First-principles data

Compound & Symmetry & Functional & Remark & Result \\
\hline
In2GaAl3Sb6 & P31m & TASK & - & harmonic mean of the directional hole effective masses 0.177 m_0 \\
Li$_{2}$SiSSe$_{2}$ & Imm2, No. 44 & LC-ωPBE & - & lowest optical phonon frequency at Γ (imaginary shown as negative) 59.59 1/cm \\
Cs3RbAu2P2 & Pm & PBEsol+D3(BJ) & - & mean atomic volume 29.9 Å³ per atom \\
lutetium orthoaluminate & P2$_{1}$/m, No. 11 & TPSS & doubtful: it includes the strain energy of another functional's geometry & E$_{f}$ -3.38 eV per atom \\